DFT results

HSE06 with spin-orbit coupling where it matters, over all directions gives trigonal Ge6As2P6Se3 [P31m, No. 157] (carriers: electrons) an electron effective mass m* of 0.41 m_0.

r²SCAN predicts that hexagonal ThNiSn [P6_3mc, No. 186] has a formation energy of -0.69 eV per atom.

r²SCAN predicts that the (1 0 1) surface of tetragonal Nb2ZnAl5 [P4/mmm, No. 123] has a work function of 4.49 eV.

r²SCAN+U predicts that BaSrTh2V4O12 [Pm] has a magnetization M of 0.00 Bohr magnetons per atom.

r²SCAN+rVV10 predicts that trigonal ordered CuSe0.75S0.25 [P3m1, No. 156] has a calculated density of 5.75 g/cm³, a formation energy with respect to competing phases of 100 meV per atom, a cohesive energy per atom of 3.58 eV per atom and a density of states at the Fermi level of 0.61 per eV per atom.

HSE06 gives rhombohedral NaLiYScSeS3 [R3m, No. 160] a calculated E_g of 2.43 eV.

G0W0 from r²SCAN (with r²SCAN's spin-orbit coupling added) predicts that cubic rubidium tantalate [Pm-3m, No. 221] has a calculated minimum direct gap minus fundamental gap from G0W0 with spin-orbit coupling of 0.49 eV.

HSE06 gives monoclinic ZnGaGeN3 [P2_1, No. 4] a lattice thermal conductivity along the a axis at room temperature from the Boltzmann transport equation with HSE06 of 63.93 W m⁻¹ K⁻¹, a bb component of the lattice thermal conductivity tensor at room temperature (BTE with HSE06 force constants) of 80.25 W m⁻¹ K⁻¹, a lattice thermal cond. κ_latt ∥ c (T = 300 K, HSE06, Boltzmann eq.) of 69.63 W m⁻¹ K⁻¹, a thermal-conductivity-weighted median phonon mean free path at room temperature from HSE06 BTE calculations of 584.2 nm, a Tr(κ_L)/3 of the isotope-pure crystal at room temperature from the phonon Boltzmann equation with HSE06 of 76.52 W m⁻¹ K⁻¹ and a four-phonon scattering fraction for heat-carrying phonons at room temperature (BTE, HSE06) of 3.0 %.

r²SCAN predicts that the (102) surface of CuFe2InSe4 [I-42m] has a surface energy σ of 0.42 J m⁻².

r²SCAN gives the (1 0 3) surface of orthorhombic Cs2Se2S [Pmc2_1, No. 26] a surface energy σ of 0.12 J m⁻².

r²SCAN predicts that the (20-21) surface of trigonal Ca9In3O2 [P-3m1, No. 164] has a work function of 2.95 eV.

derived from a symmetry test for piezoelectricity predicts that hexagonal barium monoxide [P6_3/mmc, No. 194] has a thin-film sensor figure of merit (FOM) under substrate clamping of 0.0 GV/m.